Simulation summary

Al6Au2Pd [C2/m, No. 12], neutral vacant aluminum site (next to 6 Al, 2 Au and 2 Pd), 45-atom supercell, referenced to the pure elements by rSCAN (remark: doubtful: it includes the strain energy of another functional's geometry) -> defect formation energy 2.10 eV
CMo2N2Ta [P-6m2, No. 187] by SevenNet-0 (machine-learned potential) -> lowest optical phonon at the zone centre (negative if imaginary) 70.01 cm⁻¹